r2SCAN+rVV10 gives hexagonal Na₆MnSe₄ [P6₃mc, No. 186] a largest spin moment within a sphere of 4.21 μB and a best other order less best altermagnet of -0.9 meV per magnetic atom.

r2SCAN gives hexagonal HfTi₃In₃ [P6₃/m, No. 176] a largest spin moment within a sphere of 0.91 μB.